| Formula | Space group | Case | Method | Tunnelling current density [kA/cm²] |
|---|---|---|---|---|
| zinc-blende GaSb | F-43m | field: 1.5 | Kwant | 6072.4 |